DFT results

- MoH2Cp2 adsorbed on Mo(110): rev-vdW-DF2 (remark: some starts fell apart, so it may be short-lived) shortest molybdenum-molybdenum bond from adsorbate to surface 2.92 Å, closest C(ads)–Mo(surf) contact 2.22 Å, closest H(ads)–Mo(surf) contact 1.91 Å, C-H bond length of the adsorbed species 1.15 Å, longest C–C bond in the adsorbed species 1.49 Å, longest intra-adsorbate Mo-C bond length 2.48 Å